First-principles data

Compound  Case  Theory  Remark  Segregation energy E_seg (zero: solute substituting in bulk HfO2, negative: bound) [eV]
Y substituting for Hf at the (110) twin boundary in monoclinic HfO2  substituting for Hf 2.0 Å from the boundary plane, charge -1, one solute atom per 1.15 nm²  r²SCAN  not checked against measurements; no finite-size charge correction  -0.50